Simulation summary

Crystal  Case  Functional  Remark  (+2/0) charge transition level above the VBM of monoclinic ZrO$_2$ [eV]
O vacancy near the interface of monoclinic ZrO$_2$(001) on amorphous SiO$_2$  d = 1.9 Å from interface 2 into a-SiO$_2$, local coordination 2 × Si  HISS  one site in one model; not converged with the cell's size; the same calculation in HSE06 missed its lab check  3.42